1. LaLuS2F2 in C2/m: PET-MAD-S 1.6 (machine-learned potential) (remark: doubtful: the cell and its end members may not have kept one structure) energy relative to the composition-weighted average of LaSF and LuSF in their P63/mmc forms 30.58 meV/atom